Simulation summary

WC predicts that a 2D form of hafnium tin zirconium oxide HfSnZr2O8 (remark: doubtful: it includes the strain energy of another functional's geometry) has a ΔE_mix vs. isostructural 2D HfZrO4 and 2D SnZrO4 of 15.43 meV per atom.